First-principles data

adsorbed cyclo-CCCHCHCHCH on the (10-15) surface of ruthenium by rev-vdW-DF2 -> shortest bond from adsorbate C to surface Ru 2.05 Å, longest C-C bond length within the adsorbate 1.45 Å